formula & symmetry & case & functional & remark & isotropic ⁶⁹Ga hyperfine coupling a [MHz] & axial ⁶⁹Ga hyperfine coupling b (A∥ = a + 2b) [MHz] \\
\hline
wurtzite gallium nitride & P6_3mc, hexagonal & P–As complex (PN–AsN), charge +1, spin 1/2, about C1 symmetry, nucleus: Ga with 3 N at 1.92 to 1.93 Å and 1 As at 2.29 Å, 2.29 Å from the atom with the most spin, the higher in isotropic coupling's size of 2 such & PBEsol on HSE06 geometries & the isotropic part lacks core polarization & -23.5 & -1.13 \\